Calculated properties

formula, system, theory, remark, result
gas-phase reaction Si(CH3)3(N(CH3)2) + cyclo[OSiH2OSiH2OSiH2OSiH2] → Si(CH3)3(OSiH2OSiH2OSiH2OSiH2N(CH3)2), second reactant: a molecular model of a siloxane ring of four Si; surface modeled: silica, ωB97X-D3(BJ), -, "activation entropy at 298 K and 1 bar (from separated reactants, singlet path) -239.0 J/(mol K); zero-point contribution to the activation enthalpy (from separated reactants, singlet path) 13.1 kJ/mol"
neutral Si atom interacting with a neutral Co atom in vacuum, "lowest-energy electronic solution found, vs. two non-interacting atoms", scalar-relativistic LDA, not checked against measurements, interaction energy (1.1 Å apart) 28.30 eV; interaction energy (1.2 Å apart) 15.98 eV; interaction energy (1.3 Å apart) 8.338 eV; interaction energy (1.4 Å apart) 3.427 eV; interaction energy (1.5 Å apart) 0.252 eV; interaction energy (1.6 Å apart) -1.781 eV
a free-standing (101) film of 5 cation layers cut from tetragonal (P42/nmc) ZrO2, "indexed on a 3.6 × 3.6 × 5.2 Å cell, with 4 × (O replaced by 2 F) on each face per 45 Å² cell", r2SCAN+rVV10, not checked against measurements; it may have no barrier to the lower form; only metastable, "mean cation Bader charge in cation layer 1 (counted from the surface, mean of both faces) 2.76 e; mean cation Bader charge in cation layer 2 (counted from the surface, mean of both faces) 2.68 e; mean cation Bader charge in cation layer 3 (counted from the surface, mean of both faces) 2.69 e"
amorphous phase of In-Ga-Zn-O with 2:1:1 cation stoichiometry, "O atom (bonded to 3 In and 1 Zn at 1.93 to 2.49 Å), defect-free, melt-quenched sample 2", LAK on r2SCAN geometries, such values missed their lab check; a learned potential made the glass, quadrupole coupling C_Q of ¹⁷O 1.70 MHz
gas-phase dissociation Ta(vinyl)Cl4⁻ → TaCl4⁻ + C2H3, -, ωB97M-V//ωB97X-D3(BJ), not checked against measurements; a ground state's spin is unsure, dissociation energy at 0 K 3.13 eV
hydroxylated (-111) surface of monoclinic HfO₂ with 2.3 terminal and 2.3 bridging OH groups per nm², "Hf atom (in C3H9HfNO; bonded to N and O, and to 3 O of the surface) of the adsorbed product of the step (O)2Hf(NEtMe)2* + H2O → (O)2Hf(NEtMe)(OH)* + HNEtMe (earlier: Hf(NEtMe)4 binds at O-H and loses NEtMe as HNEtMe, then the grafted group loses NEtMe as HNEtMe to another O-H), surface concentration Γ = 0.76 nm⁻²", r2SCAN on r2SCAN+rVV10 geometries, the product may have lower forms, "Bader charge of Hf (ground state) 2.48 e; Bader charge of Hf (with the core hole, counting its charge) 2.57 e; adsorbate's gain of Bader electrons with the core hole (which overstates the charge transfer) 0.51"
hydrogen-free a-SiOC containing 9 at.% carbon (Si₄₂C₁₀O₆₄ cell), "one H2 molecule, at one cell's lowest site, centred 3 Å from the nearest atom of the undisturbed glass, closest contacts H to O 2.71 Å and H to O 2.94 Å", rev-vdW-DF2 on r2SCAN+rVV10 geometries, not checked against measurements; the glass is a bond-switching model, "solution energy (from the free gas, negative if bound) -0.13 eV"
amorphous phase of In-Ga-Zn-O with 2:1:3 cation stoichiometry, "In atom (bonded to 6 O; 3.59 Å from the defect) at interstitial H (charge -1; as H on metal; nearest metals Zn at 1.7 Å, In at 2.0 Å, Zn at 3.0 Å, In at 3.0 Å and Zn at 3.5 Å)", DFT-r2SCAN, "not checked against measurements; a learned potential made the glass; usually not the lowest form at this charge; without the cell's charged background, about 0.2 eV higher per unit of positive charge; with the core hole its sign may differ", initial-state In 1s binding-energy shift (relative to its element's mean in the defect-free film) 0.24 eV; initial-state In 1s binding-energy shift (relative to the same atom without the defect) -0.04 eV
reaction CdBr₂(g) + e⁻ → CdBr⁺(g) + Br(g) + 2e⁻, -, PBE0-D3(BJ)//ωB97X-D3(BJ), not checked against measurements, thermochemical threshold energy at 0 K 11.85 eV
"Ce:Hf₀.₅Zr₀.₅O₂ in the antipolar Pbca phase, 6.25 cation% Ce", "Hf₁₅Zr₁₅Ce₂O₆₄ SQS supercell, one configuration, matched to the polar phase's (111) plane at +3% biaxial strain, own lowest-energy orientation", DFT-PBEsol, not checked against measurements, calculated band gap (counting any defect levels) 2.0 eV
aqueous [Ag(CN)₃]²⁻ ion, "trigonal planar, singlet, ligand bound by 3 C; ligand, in any protonation state: cyanide", B3LYP-D4/C-PCM with 12 explicit outer waters, -, mean bond length from Ag to the ligand's C 2.174 Å; number of hydrogen bonds donated to the outer waters 0.00; number of hydrogen bonds accepted from the outer waters 8
Ir(acac) adsorbed on Ir(211), acac: acetylacetonate, optB88-vdW//rev-vdW-DF2, the same calculation in rev-vdW-DF2 missed its lab check, "formation energy (against Ir(s), CH4(g), H2O(g) and H2(g)) 3.73 eV"